DFT results

Formula, Symmetry, System, Method, Remark, Result
ordered Sn0.25Ge0.75, C2, "(100) surface plane, H-passivated thin film, t = 16.7 Å", PBEsol, -, VBM depth below vacuum 4.28 eV
Mg2CdTeO6, R3, "neutral Mg vacancy (site 2 of 2), 40-atom cell, from the pure elements", HSE06, doubtful: it includes the strain energy of another functional's geometry, formation enthalpy 10.65 eV
wurtzite GaN, P63mc, "Au-for-Ga substitution (Au_{Ga}), 5.56% Au substitution", PBEsol, -, net spin magnetic moment per cell 2 μB; highest spin magnetic moment among all atomic sites 0.475 μB
tetragonal PdF2, -, "(001) surface plane, 6.9 Å thick film", r2SCAN, -, computed Eg 0.00 eV
Mg2Zn2SeTe3, Pm, "As-for-Se substitution (As_{Se}), 1-in-4 replacement", r2SCAN+D3(BJ), -, energy of substitution 2.12 eV
Pt3In8Ga, Pm-3m, -, r2SCAN+rVV10, -, electronic density of states near the Fermi level (within about 0.4 eV) 0.313 states/eV per atom
AgGeSiP3, Cm, "(010) surface, 7.5 Å film", PBEsol+D3(BJ), doubtful: it includes the strain energy of another functional's geometry, surface formation energy 1.01 J/m2
CoPdAs6, C2/m, -, PBEsol, doubtful, electronic density of states near the Fermi level (within about 0.4 eV) 0.384 states/eV per atom